Computed values

Formula; Symmetry; Method; Result
AuPtAgO₂; P2/m, No. 10; r2SCAN; formation energy -0.4 eV per atom
SnBeAsP; Cc, No. 9; r2SCAN; magnetic moment 0.0 μB per atom
CaSr₂Si₂O₇(101) surface; P4̄2₁m, No. 113; r2SCAN; ionization energy 5.3 eV
ZnZrN2; I41/amd; AFQMC on cohesion (against r²SCAN); correction by AFQMC to the cohesive energy 0.10 eV per atom